Simulation summary

formula & space group & method & nearest neighbours (Al–Al) [Å] & nearest neighbours (Hf–Al) [Å] \\
\hline
intermetallic Hf2Al3 & #43 & DFT (r2SCAN) & 2.63 & 2.83 \\